{"compound": "bare (0001) surface of α-Al2O3", "system": "Nb atom (in Cl4Nb; bonded to 4 Cl, and to 3 O of the surface) of reacted NbCl5 (split into Cl4Nb (on Al and O) and Cl (on Al)), surface concentration Γ = 0.73 nm⁻²", "method": "PBEsol ΔSCF on r2SCAN+rVV10 geometries", "remark": "its lab check passed, but had no case like this; its calibration, in a metal, may not carry over; other products may be lower; less sure, as electrons probably drifted into a level that the hole pulls down; less sure for a transition metal in a compound", "EB(Nb 3d5/2) (adsorbate-free surface E_vac = 0, calibrated to one experimental line) [eV]": 212.19}
{"compound": "clean RuAl(110)", "system": "Nb atom (bonded to 5 Cl, and to Al of the surface) of intact adsorbed NbCl5, surface concentration Γ = 1.00 nm⁻²", "method": "PBEsol ΔSCF on r2SCAN+rVV10 geometries", "remark": "its lab check passed, but had no case like this; its calibration, in a metal, may not carry over; at best metastable, as a reacted form is lower; less sure for a transition metal in a compound", "Nb 3d5/2 core-level binding energy relative to EF (calibrated against one experimental peak) [eV]": 204.47}
{"compound": "bare Si(100) slab with p(2×2) dimer buckling", "system": "Nb atom (in Cl2Nb; bonded to 2 Cl, and to 3 Si of the surface) of reacted NbCl5 (split into Cl2Nb (on Si) and 3 × Cl (on Si)), surface concentration Γ = 0.85 nm⁻²", "method": "HSE06 ΔSCF on r2SCAN+rVV10 geometries", "remark": "its lab check passed, but had no case like this; its calibration, in a metal, may not carry over; other products may be lower; less sure, as electrons probably drifted into a level that the hole pulls down; less sure for a transition metal in a compound", "EB(Nb 3d5/2) (adsorbate-free surface E_vac = 0, calibrated to one experimental line) [eV]": 209.42}
{"compound": "gaseous niobium pentachloride (NbCl5)", "system": "Nb atom (bonded to 5 Cl), isolated molecule", "method": "r2SCAN ΔSCF on r2SCAN+rVV10 geometries", "remark": "its lab check passed, but lacked some of these elements; its calibration, in a metal, may not carry over; less sure for a transition metal in a compound", "niobium 3d5/2 ionisation energy referred to the vacuum level and calibrated against one measured line [eV]": 214.71}
{"compound": "pristine Nb(110)", "system": "surface Nb atom (bonded to 14 Nb; 2.2 Å below the surface's top heavy atom; one of 16 alike)", "method": "RPBE ΔSCF on r2SCAN+rVV10 geometries", "remark": "its lab check passed, but had no case like this", "Nb 3d5/2 core-level binding energy relative to EF (calibrated against one experimental peak) [eV]": 202.35, "Nb 3d5/2 relative binding energy (substrate line set to zero) [eV]": 0.08}